formula, symmetry, theory, theoretical bandgap [eV]
Mn2RuAuSb2, P-4m2, PBEsol+DMFT, 0.00